{"compound": "ordered Sc0.25In0.25Al0.5N", "space_group": "P3m1", "system": "neutral lithium at an interstitial site (Li_i), supercell size: 32 atoms", "method": "HSEsol", "remark": "doubtful", "net spin moment of the cell [μB]": 0.500, "largest spin moment on one atom [μB]": 0.044}
{"compound": "Ba2NiF6", "space_group": "P-3m1", "system": "(10-10) surface, 9.9 Å film", "method": "HSE", "largest spin moment on one atom [μB]": 1.784}
{"compound": "LiInSe2", "space_group": "R-3m", "system": "(10-10) face, t_film = 11.2 Å", "method": "HSE", "work function [eV]": 5.46}
{"compound": "Hf2PdSb3", "space_group": "P-4m2", "system": "Au substituting for Pd, 1 in 4", "method": "HSE", "density of states within about 0.4 eV of the Fermi level [states/eV per atom]": 0.371}
{"compound": "Ga3B2P3Sb2", "space_group": "R3m", "system": "(11-20) surface, 7.5 Å film", "method": "r²SCAN", "ionization energy [eV]": 5.06}
{"compound": "Pd9AuSn2", "space_group": "P4/mmm", "method": "LDA", "density of states within about 0.4 eV of the Fermi level [states/eV per atom]": 0.821}
{"compound": "Au5Ag2Zn5", "space_group": "C2/m", "system": "substitutional cobalt impurity at the gold site (Co_Au) (next to 4 Ag, 2 Au and 6 Zn), site fraction 1/15", "method": "GGA-PBEsol", "substitution energy [eV]": 0.96}
{"compound": "Sr6Cu5AgZn6", "space_group": "P-6", "method": "PET-OMat-S (machine-learned potential)", "highest zone-centre vibration of the computed cell [cm⁻¹]": 159.9}